First-principles data

| formula | symmetry | case | method | exfoliation energy in HSE06 without a dispersion term [meV/Å²] |
|---|---|---|---|---|
| ScSb3Te6 | R-3m | scheme: MBD-FI, parts: layers | HSE06 without dispersion (on r²SCAN+rVV10's structures) | 0.6 |
| bismuth disulfide | C2/m | scheme: MBD-FI, parts: layers | HSE06 without dispersion (on r²SCAN+D4's structures) | 5.7 |